DFT results

Calculations on one impact of a neutral 75 eV Ar atom on initially clean buckled-dimer Si(100)-p(2×2) with 13.5 F atoms added per nm² (incident along the normal, aimed at a point 0.1 Å from the middle of the widest gap between the top atoms, on a line that passes 1.44 Å from F 0.5 Å below the top and 0.89 Å from Si 3.5 Å below the top, slab at 0 K) with PBEsol on r²SCAN geometries (remark: not checked against measurements; the slab is thin for this impact; one trajectory, not a mean) yield a ΔE_final of the relaxed Ar-holding slab and everything that left it, at rest, relative to the untouched slab plus free Ar of 9.73 eV.